{"compound": "third intermediate in the aqueous cleavage of the Ge-O bond of Ge(OH)3-OGe(OH)3 (a cluster model of GeO2) by acid hydrolysis with H3O⁺", "system": "4 further explicit waters, etchant at 1 mol/L, associative path; at this point: adduct", "method": "B3LYP-D4/C-PCM", "Ge-O distance (bond to the leaving group) [Å]": 2.134}
{"compound": "second intermediate in the aqueous cleavage of the Ge-O bond of Ge(OH)F2-OSiH3 (a cluster model of SiGe's oxide) by H3PO4", "system": "3 further explicit waters, etchant at 1 mol/L, associative path; at this point: adduct", "method": "B3LYP-D4/C-PCM", "Ge-O distance (bond to the leaving group) [Å]": 1.870}